Simulation summary

Q: What does PET-MAD-S 1.6+D3(BJ) (machine-learned potential) give for BaInBO3F2 (No. 176)?
A: The lowest q = 0 optical phonon frequency ν_opt (minus sign if imaginary) is 73.74 1/cm, the lattice thermal conductivity (κxx + κyy + κzz)/3 at 300 K is 1.704 W/(m K), the phonon thermal conductivity κph in the plane normal to c at 300 K is 1.402 W/(m K), the c-axis component of the lattice thermal conductivity tensor at 300 K is 2.308 W/(m K) and the average lattice thermal conductivity of the isotopically pure crystal at 300 K is 1.726 W/(m K).

Q: What does PET-MAD-S 1.6 (machine-learned potential) give for BaSrCuO2Se (No. 139) (+1.5% (001) biaxial strain)?
A: The lowest q = 0 optical phonon frequency ν_opt (minus sign if imaginary) is 79.76 1/cm.

Q: What does HISS give for intermetallic Ag2Al (No. 11)?
A: The lowest q = 0 optical phonon frequency ν_opt (minus sign if imaginary) is 58.12 1/cm.

Q: What does DFT (r2SCAN) give for SnGe3S2Se2 (No. 160) (under 1.5 GPa)?
A: The lowest q = 0 optical phonon frequency ν_opt (minus sign if imaginary) is 48.63 1/cm.

Q: What does MACE-MPA-0 (machine-learned potential) give for PbZn3O4 (lead zinc oxide) (No. 115)?
A: The lowest q = 0 optical phonon frequency ν_opt (minus sign if imaginary) is 48.15 1/cm.

Task: estimate the AM05 result for Cu2ZnBr4 (copper zinc bromide) (No. 111) (under 1.5 GPa).
Answer: lowest q = 0 optical phonon frequency ν_opt (minus sign if imaginary) 41.14 1/cm

Q: What does DFT (PBEsol) give for ZrTiRu2N4 (zirconium titanium ruthenium nitride) (No. 47)?
A: The lowest q = 0 optical phonon frequency ν_opt (minus sign if imaginary) is -192.5 1/cm.

Q: What does r2SCAN+D3(BJ) give for PtSeTe (No. 12) (shear strain of +1.5% between the [010] and [001] directions)?
A: The lowest q = 0 optical phonon frequency ν_opt (minus sign if imaginary) is 76.29 1/cm.

Q: What does DFT (r2SCAN) give for intermetallic TiCoPtGa (No. 119) (under 4 GPa)?
A: The lowest q = 0 optical phonon frequency ν_opt (minus sign if imaginary) is 137.4 1/cm.

Task: estimate the DFT (r2SCAN) result for RaSnO3 (radium tin oxide) (No. 221).
Answer: lowest q = 0 optical phonon frequency ν_opt (minus sign if imaginary) 129.9 1/cm and Δn (ne − no) 0.000

Q: What does DFT-LDA give for Ca2Cu2AsSb (No. 187)?
A: The lowest q = 0 optical phonon frequency ν_opt (minus sign if imaginary) is 31.36 1/cm.

Task: estimate the MACE-MPA-0 (machine-learned potential) result for Sn2InN (tin indium nitride) (No. 166).
Answer: lowest q = 0 optical phonon frequency ν_opt (minus sign if imaginary) -188.7 1/cm